* IrAg2CuAl4 (P3m1): OFR2 (remark: doubtful: it includes the strain energy of another functional's geometry) E_f -0.3 eV atom⁻¹
* Hg2Mg2Ca (I4/mmm): r2SCAN+rVV10 E_f -0.4 eV atom⁻¹
* Ga4In3P6As (R3m): SCAN (remark: doubtful: it includes the strain energy of another functional's geometry) E_f -0.4 eV atom⁻¹
* Co6VTa (Cmmm): AM05 (remark: doubtful: it includes the strain energy of another functional's geometry) E_f -0.1 eV atom⁻¹
* Ga2AlZr6N3 (C2/m): r2SCAN+rVV10 E_f -1.2 eV atom⁻¹
* CuV (P4/mmm): r2SCAN meta-GGA E_f 0.1 eV atom⁻¹
* WAl (I41/amd): HSE06 hybrid DFT (remark: doubtful: it includes the strain energy of another functional's geometry) E_f 0.0 eV atom⁻¹
* PbZnLa (P6_3mc): DFT-LDA (remark: doubtful: it includes the strain energy of another functional's geometry) E_f -0.5 eV atom⁻¹